First-principles data

| Formula | Symmetry | Case | Method | Remark | Result |
|---|---|---|---|---|---|
| AsP<sub>3</sub> | Cm | sheet, 2 layers thick | rVV10 | - | energy of cleavage 0.37 J/m² |
| Rh<sub>3</sub>IrMg<sub>4</sub> | R-3m | neutral iridium antisite on the magnesium site (next to 3 Ir and 5 Rh), 32-atom cell, μ<sub>i</sub> = μ<sub>i</sub>(pure element) | MS0 | doubtful: it includes the strain energy of another functional's geometry | defect formation energy 0.76 eV |
| Nb2FePd | P4/mmm | - | r2SCAN meta-GGA | - | a-axis lattice constant 2.825 Å; lattice parameter c 7.536 Å; density ρ 9.614 g/cc; average nearest-neighbor distance ⟨d<sub>NN</sub>⟩ 2.664 Å; shortest interatomic distance d<sub>min</sub> 2.610 Å |
| GaAg<sub>2</sub>BaGe | - | (100) film, ca. 9 Å thick, in the ordered crystal's own setting, outermost Ag sites occupied by Zn | r2SCAN meta-GGA | - | work function Φ 3.47 eV |